Simulation summary

* Co$_2$N (dicobalt nitride), (100) film, about 8 Å thick, with iridium in place of the outermost cobalt: DFT-HSE06 theoretical energy gap 0.0 eV
* tetragonal BaPd$_2$InGe [P4/nmm], (100)-oriented surface, d$_{slab}$ = 4.5 Å: DFT (LDA) theoretical energy gap 0.0 eV
* orthorhombic Ta$_3$Mo [Immm]: DFT-HSE06 theoretical energy gap 0.0 eV
* monoclinic Hf$_3$N$_4$ (hafnium(IV) nitride) [C2/m], (001)-oriented surface, d$_{slab}$ = 16.2 Å: DFT-r2SCAN theoretical energy gap 1.4 eV; vs measured: bulk Hf3N4 (cubic Th3P4 type, I-43d): band gap 1.8 eV (nearly direct; spectroscopy combined with theory, soft X-ray spectroscopy)
* tetragonal Pt$_2$NiAg [P4/mmm], (110)-oriented surface, d$_{slab}$ = 5.8 Å: PBEsol+DMFT theoretical energy gap 0.0 eV
* CuHgInTe3 [Cm]: HISS theoretical energy gap 0.8 eV
* MgYAu$_4$Zn$_2$, (11-20) film, about 9 Å thick, with silver in place of the outermost gold: DFT-PBEsol theoretical energy gap 0.0 eV
* monoclinic Fe$_5$Ga [C2/m], (110)-oriented surface, d$_{slab}$ = 10.4 Å: HISS theoretical energy gap 0.0 eV
* rhombohedral Cu$_7$Al$_6$ [R$\bar{3}$m], (10$\bar{1}$1)-oriented surface, d$_{slab}$ = 12.4 Å: SOGGA theoretical energy gap 0.0 eV
* BaCaZnIn [F-43m], (110) surface, 11.1 Å film: DFT-PBEsol theoretical energy gap 0.0 eV
* monoclinic IrSbP [P2$_1$/c]: TPSS theoretical energy gap 0.9 eV
* monoclinic Pb$_8$Se$_3$Te$_4$S [Pm]: DFT-HSE06 theoretical energy gap 0.9 eV